DFT results

## unsupported (210) thin film of brookite-phase TiO2 with 3 cation layers, Miller indices referred to a 9.2 × 5.4 × 5.1 Å cell, clean surface
PBEsol on r²SCAN+rVV10 geometries results
remark: not checked against measurements; these methods wrongly put other TiO2 phases below rutile
total energy minus that of the bulk rutile (P42/mnm) phase: 244.9 meV per cation
E_rel of the parent bulk (ref. bulk rutile, P42/mnm): -41.9 meV per cation